First-principles data

Within DFT (r2SCAN), PtIr<sub>3</sub>Ca<sub>2</sub>Si<sub>4</sub> [P-4m2] (remark: metallic, and in good metals electrons carry most of the heat) is found to have a bulk over shear modulus of 3.38, a longitudinal sound speed of 4.86 km/s, a transverse sound speed of 2.24 km/s, a mean sound speed of 2.52 km/s, a Debye temperature of 293 K and a minimum lattice thermal conductivity of 0.79 W/(m K). FeCrV<sub>2</sub> [P4/mmm] was studied in DFT (r2SCAN) (remark: metallic, and in good metals electrons carry most of the heat), where its bulk over shear modulus equals 1.19, its longitudinal sound speed equals 5.94 km/s, its transverse sound speed equals 3.74 km/s, its mean sound speed equals 4.12 km/s, its Debye temperature equals 526 K and its minimum lattice thermal conductivity equals 1.4 W/(m K). Within DFT (r2SCAN), Zr6CuZn5 [Immm] (remark: metallic, and in good metals electrons carry most of the heat) is found to have a bulk over shear modulus of 2.72, a longitudinal sound speed of 4.90 km/s, a transverse sound speed of 2.44 km/s, a mean sound speed of 2.73 km/s, a Debye temperature of 309 K and a minimum lattice thermal conductivity of 0.79 W/(m K). Within DFT (r2SCAN), LaBi2O4Te [P4/mmm] (remark: metallic, and in good metals electrons carry most of the heat) is found to have a bulk over shear modulus of 2.16, a longitudinal sound speed of 3.54 km/s, a transverse sound speed of 1.89 km/s, a mean sound speed of 2.12 km/s, a Debye temperature of 232 K and a minimum lattice thermal conductivity of 0.55 W/(m K). Within DFT (r2SCAN), BaNiN [P4/mmm] (remark: metallic, and in good metals electrons carry most of the heat) is found to have a bulk over shear modulus of 2.09, a longitudinal sound speed of 4.85 km/s, a transverse sound speed of 2.62 km/s, a mean sound speed of 2.93 km/s, a Debye temperature of 324 K and a minimum lattice thermal conductivity of 0.78 W/(m K). Within r2SCAN+rVV10, C18H22CuN4O8S2 [P-1] is found to have a bulk over shear modulus of 2.11, a longitudinal sound speed of 4.16 km/s, a transverse sound speed of 2.24 km/s, a mean sound speed of 2.50 km/s, a Debye temperature of 360 K and a minimum lattice thermal conductivity of 1.1 W/(m K). Within DFT (r2SCAN), Ga<sub>2</sub>CuRh<sub>4</sub>Mn [P4/mmm] (remark: metallic, and in good metals electrons carry most of the heat) is found to have a bulk over shear modulus of 2.40, a longitudinal sound speed of 5.56 km/s, a transverse sound speed of 2.87 km/s, a mean sound speed of 3.22 km/s, a Debye temperature of 404 K and a minimum lattice thermal conductivity of 1.1 W/(m K). Within DFT (r2SCAN), RhRuLa<sub>2</sub>P<sub>2</sub>O<sub>2</sub> [P-4m2] (remark: metallic, and in good metals electrons carry most of the heat) is found to have a bulk over shear modulus of 1.89, a longitudinal sound speed of 5.37 km/s, a transverse sound speed of 2.99 km/s, a mean sound speed of 3.33 km/s, a Debye temperature of 383 K and a minimum lattice thermal conductivity of 0.94 W/(m K). Y3Mg2Ir3Zn [Amm2] was studied in DFT (r2SCAN) (remark: metallic, and in good metals electrons carry most of the heat), where its bulk over shear modulus equals 2.54, its longitudinal sound speed equals 4.26 km/s, its transverse sound speed equals 2.16 km/s, its mean sound speed equals 2.43 km/s, its Debye temperature equals 267 K and its minimum lattice thermal conductivity equals 0.65 W/(m K). Y2Pt4Ga3Sn [P-4m2] was studied in DFT (r2SCAN) (remark: metallic, and in good metals electrons carry most of the heat), where its bulk over shear modulus equals 3.41, its longitudinal sound speed equals 4.18 km/s, its transverse sound speed equals 1.92 km/s, its mean sound speed equals 2.16 km/s, its Debye temperature equals 241 K and its minimum lattice thermal conductivity equals 0.63 W/(m K). Within DFT (r2SCAN), Gd2W2O9 [P21/c] is found to have a bulk over shear modulus of 2.26, a longitudinal sound speed of 4.97 km/s, a transverse sound speed of 2.62 km/s, a mean sound speed of 2.93 km/s, a Debye temperature of 377 K and a minimum lattice thermal conductivity of 1.1 W/(m K). Within DFT (r2SCAN), Ir<sub>3</sub>RhSc<sub>4</sub> [I4/mmm] (remark: metallic, and in good metals electrons carry most of the heat) is found to have a bulk over shear modulus of 2.40, a longitudinal sound speed of 5.00 km/s, a transverse sound speed of 2.59 km/s, a mean sound speed of 2.90 km/s, a Debye temperature of 338 K and a minimum lattice thermal conductivity of 0.87 W/(m K). Within r2SCAN+rVV10, AgLaBaS<sub>3</sub> [Pnma] is found to have a bulk over shear modulus of 1.92, a longitudinal sound speed of 4.04 km/s, a transverse sound speed of 2.24 km/s, a mean sound speed of 2.49 km/s, a Debye temperature of 251 K and a minimum lattice thermal conductivity of 0.54 W/(m K). Within DFT (r2SCAN), InK<sub>6</sub>F<sub>12</sub> [R-3] is found to have a bulk over shear modulus of 2.71, a longitudinal sound speed of 3.98 km/s, a transverse sound speed of 1.98 km/s, a mean sound speed of 2.22 km/s, a Debye temperature of 248 K and a minimum lattice thermal conductivity of 0.62 W/(m K). Within DFT (r2SCAN), Ga<sub>4</sub>V<sub>8</sub>CN<sub>3</sub> [P-3m1] (remark: metallic, and in good metals electrons carry most of the heat) is found to have a bulk over shear modulus of 1.39, a longitudinal sound speed of 6.73 km/s, a transverse sound speed of 4.08 km/s, a mean sound speed of 4.51 km/s, a Debye temperature of 593 K and a minimum lattice thermal conductivity of 1.6 W/(m K). Within DFT (r2SCAN), CaBaGe [Pnma] is found to have a bulk over shear modulus of 1.64, a longitudinal sound speed of 3.76 km/s, a transverse sound speed of 2.18 km/s, a mean sound speed of 2.42 km/s, a Debye temperature of 224 K and a minimum lattice thermal conductivity of 0.44 W/(m K). Within DFT (r2SCAN), Pd<sub>4</sub>BaB [P6/mmm] (remark: metallic, and in good metals electrons carry most of the heat) is found to have a bulk over shear modulus of 2.52, a longitudinal sound speed of 4.39 km/s, a transverse sound speed of 2.24 km/s, a mean sound speed of 2.51 km/s, a Debye temperature of 288 K and a minimum lattice thermal conductivity of 0.74 W/(m K). Within DFT (r2SCAN), Ni<sub>5</sub>Fe [C2/m] (remark: metallic, and in good metals electrons carry most of the heat) is found to have a bulk over shear modulus of 2.10, a longitudinal sound speed of 6.19 km/s, a transverse sound speed of 3.34 km/s, a mean sound speed of 3.73 km/s, a Debye temperature of 503 K and a minimum lattice thermal conductivity of 1.5 W/(m K). Within DFT (r2SCAN), In<sub>2</sub>ZnCu<sub>2</sub>S<sub>5</sub> [Cm] is found to have a bulk over shear modulus of 2.60, a longitudinal sound speed of 4.92 km/s, a transverse sound speed of 2.48 km/s, a mean sound speed of 2.78 km/s, a Debye temperature of 301 K and a minimum lattice thermal conductivity of 0.72 W/(m K). C12H10BrCuN6 [P-1] was studied in r2SCAN+rVV10, where its bulk over shear modulus equals 2.39, its longitudinal sound speed equals 3.68 km/s, its transverse sound speed equals 1.90 km/s, its mean sound speed equals 2.13 km/s, its Debye temperature equals 292 K and its minimum lattice thermal conductivity equals 0.88 W/(m K). Within DFT (r2SCAN), Au<sub>4</sub>Ag<sub>4</sub>Cu [I4/mmm] (remark: metallic, and in good metals electrons carry most of the heat) is found to have a bulk over shear modulus of 4.51, a longitudinal sound speed of 3.45 km/s, a transverse sound speed of 1.43 km/s, a mean sound speed of 1.62 km/s, a Debye temperature of 188 K and a minimum lattice thermal conductivity of 0.54 W/(m K). Mg3PdAu [Cmcm] was studied in DFT (r2SCAN) (remark: metallic, and in good metals electrons carry most of the heat), where its bulk over shear modulus equals 2.36, its longitudinal sound speed equals 4.07 km/s, its transverse sound speed equals 2.12 km/s, its mean sound speed equals 2.37 km/s, its Debye temperature equals 272 K and its minimum lattice thermal conductivity equals 0.69 W/(m K). Within DFT (r2SCAN), InBiO<sub>4</sub> [P2/c] is found to have a bulk over shear modulus of 2.47, a longitudinal sound speed of 5.24 km/s, a transverse sound speed of 2.68 km/s, a mean sound speed of 3.01 km/s, a Debye temperature of 380 K and a minimum lattice thermal conductivity of 1.1 W/(m K). Within DFT (r2SCAN), hedyphane (Ca<sub>2</sub>Pb<sub>3</sub>As<sub>3</sub>O<sub>12</sub>Cl) is found to have a bulk over shear modulus of 2.38, a longitudinal sound speed of 4.18 km/s, a transverse sound speed of 2.17 km/s, a mean sound speed of 2.43 km/s, a Debye temperature of 291 K and a minimum lattice thermal conductivity of 0.77 W/(m K). Within DFT (r2SCAN), Ga<sub>8</sub>Co<sub>4</sub>Sc [I4/mmm] (remark: metallic, and in good metals electrons carry most of the heat) is found to have a bulk over shear modulus of 1.77, a longitudinal sound speed of 5.31 km/s, a transverse sound speed of 3.02 km/s, a mean sound speed of 3.35 km/s, a Debye temperature of 417 K and a minimum lattice thermal conductivity of 1.1 W/(m K). Within DFT (r2SCAN), Ga<sub>2</sub>IrSc<sub>8</sub> [C2/m] (remark: metallic, and in good metals electrons carry most of the heat) is found to have a bulk over shear modulus of 2.16, a longitudinal sound speed of 5.02 km/s, a transverse sound speed of 2.68 km/s, a mean sound speed of 3.00 km/s, a Debye temperature of 323 K and a minimum lattice thermal conductivity of 0.76 W/(m K). RhZr<sub>3</sub>Hf<sub>3</sub>Sb<sub>2</sub> [P-62m] was studied in DFT (r2SCAN) (remark: metallic, and in good metals electrons carry most of the heat), where its bulk over shear modulus equals 1.78, its longitudinal sound speed equals 4.76 km/s, its transverse sound speed equals 2.70 km/s, its mean sound speed equals 3.00 km/s, its Debye temperature equals 322 K and its minimum lattice thermal conductivity equals 0.73 W/(m K). Within DFT (r2SCAN), InAg<sub>2</sub>Ca<sub>5</sub> [I4/mcm] (remark: metallic, and in good metals electrons carry most of the heat) is found to have a bulk over shear modulus of 2.10, a longitudinal sound speed of 3.82 km/s, a transverse sound speed of 2.06 km/s, a mean sound speed of 2.30 km/s, a Debye temperature of 220 K and a minimum lattice thermal conductivity of 0.45 W/(m K). ε-Mg<sub>2</sub>PO<sub>5</sub>H was studied in DFT (r2SCAN), where its bulk over shear modulus equals 1.86, its longitudinal sound speed equals 8.26 km/s, its transverse sound speed equals 4.62 km/s, its mean sound speed equals 5.15 km/s, its Debye temperature equals 702 K and its minimum lattice thermal conductivity equals 2.0 W/(m K). Within DFT (r2SCAN), Al<sub>2</sub>Pt<sub>3</sub>Pd<sub>2</sub> [C2/m] (remark: metallic, and in good metals electrons carry most of the heat) is found to have a bulk over shear modulus of 4.38, a longitudinal sound speed of 3.78 km/s, a transverse sound speed of 1.58 km/s, a mean sound speed of 1.79 km/s, a Debye temperature of 216 K and a minimum lattice thermal conductivity of 0.64 W/(m K). Within DFT (r2SCAN), CrSrTeO<sub>6</sub> [P-31c] is found to have a bulk over shear modulus of 2.23, a longitudinal sound speed of 5.84 km/s, a transverse sound speed of 3.09 km/s, a mean sound speed of 3.46 km/s, a Debye temperature of 431 K and a minimum lattice thermal conductivity of 1.2 W/(m K). Within DFT (r2SCAN), CoTa3S6 [P6322] (remark: metallic, and in good metals electrons carry most of the heat) is found to have a bulk over shear modulus of 1.38, a longitudinal sound speed of 4.86 km/s, a transverse sound speed of 2.95 km/s, a mean sound speed of 3.26 km/s, a Debye temperature of 375 K and a minimum lattice thermal conductivity of 0.89 W/(m K).